First-principles data

[rev-vdW-DF2] solid Dy(C9H19O4Si2)3(py) (C9H19O4Si2 has SMILES C[Si](C)(C)OC(=O)C=C([O-])O[Si](C)(C)C), crystalline molecular solid, C2/c symmetry, primitive-cell Z = 4 (remark: the crystal wasn't fully relaxed): mean bond length ⟨d(Dy–O)⟩ = 2.288 Å, mean bond length ⟨d(Dy–N)⟩ = 2.554 Å, minimum intermolecular O–H distance = 2.36 Å, shortest intermolecular C···C distance = 3.26 Å, minimum intermolecular C–H distance = 2.74 Å